First-principles data

Formula  Case  Method  Remark  σ_ion (total, electron impact, 70 eV) [Å²]  σ_ion (total, electron impact, 100 eV) [Å²]  σ_ion (total, electron impact, 200 eV) [Å²]  σ_ion (total, electron impact, 500 eV) [Å²]  σ_ion (total, electron impact, 1000 eV) [Å²]
gaseous GaH3(NCMe)  name: (acetonitrile)trihydridogallium  binary-encounter-Bethe (BEB) theory on G0W0 levels//ωB97X-D3(BJ)  not checked against measurements  10.9  10.6  8.62  5.30  3.32